According to GGA-PBEsol, AgTi<sub>2</sub> (#139) has a logarithmic average phonon frequency ω<sub>log</sub> of 16.4 meV and a product λ⟨ω²⟩ of EPC constant and mean square phonon frequency of 157 meV².

According to GGA-PBEsol, TlAgTh (#186) has a logarithmic average phonon frequency ω<sub>log</sub> of 8.4 meV and a product λ⟨ω²⟩ of EPC constant and mean square phonon frequency of 30 meV².